DFT results

With DFT (r2SCAN), we obtain for a Zn atom (bonded to 4 O; 2.96 Å from the defect) at interstitial H (charge -1; as a hydroxyl; nearest metals Ga at 2.3 Å, Zn at 2.3 Å, Zn at 2.6 Å, Zn at 2.7 Å and Zn at 2.8 Å) in a-InGaZnO (In:Ga:Zn = 1:3:6) (remark: not checked against measurements; a learned potential made the glass; metals trap two of the electrons, and in HSE06 such forms are almost never as stable as charge +1; without the cell's charged background, about 0.2 eV higher per unit of positive charge; with the core hole its sign may differ) a Zn 1s binding energy shift without final-state effects, relative to the Zn average in the defect-free film of -0.04 eV and an initial-state Zn 1s core-level shift (CLS) from the same atom's binding energy in the pristine structure of -0.07 eV.